We ran DFT (PBE) on Co₇Fe₉ (No. 221) (-1.6% uniaxial strain parallel to [110]) and found that its N(E) within ~0.4 eV of E_F is 0.633 states/eV per atom, its spin polarization around the Fermi energy is -45.18 %, its maximum site-projected spin moment is 2.756 μ_B, its strain-induced change in total energy is 2.496 meV atom⁻¹ and its σ_uniaxial (tensile > 0) is -4.256 GPa.
When Zr₂SrBaO₆ (No. 25) is calculated with DFT (PBEsol), the V/N is 14.4 Å^3/atom.
When a sheet of VSe2 is calculated with DFT (PBE), the work function Φ is 5.00 eV.
We ran PBE+D3(BJ) on CuPt-ordered GaInSb₂ and found that its lowest zone-center optical phonon frequency (negative if imaginary) is 41.13 cm⁻¹.
When HfRbCsI₆ (No. 216) is calculated with PET-OMat-S (machine-learned potential), the bulk modulus K is 7 GPa.
When AlInYN₃ (No. 44) is calculated with r2SCAN meta-GGA, the V/N is 12.0 Å^3/atom.
When Pt₂TaTe₆ (No. 12) is calculated with rev-vdW-DF2, the N(E) within ~0.2 eV of E_F is 0.521 states/eV per atom.
We ran DFT (PBE) on HgNdMgNa (No. 216) (remark: not the ground state) and found that its theoretical band gap E_g is 0.00 eV.
We ran DFT (PBE) on Ru₃MoHf₂Si₃ (No. 38) and found that its N(E) within ~0.2 eV of E_F is 0.590 states/eV per atom.
When SnPt2ReS8 (Cm) is calculated with rVV10, the ΔE_f is -0.40 eV per atom.
When Ga₄Sb₃P (No. 215) (at the lattice parameters of In₄Sb₃P) is calculated with DFT (PBEsol), the polycrystalline longitudinal sound velocity is 3.414 km/s, the transverse wave speed c_T in a polycrystalline solid is 2.375 km/s and the elastic-constant Debye temperature T_D is 241.7 K.
We ran DFT (PBE) on Ba₃PBi (No. 194) and found that its elastic constant C11 is 37.25 GPa, its elastic constant C12 is 7.99 GPa, its elastic constant C13 is 6.13 GPa, its elastic constant C33 is 38.01 GPa and its elastic constant C44 is -12.57 GPa.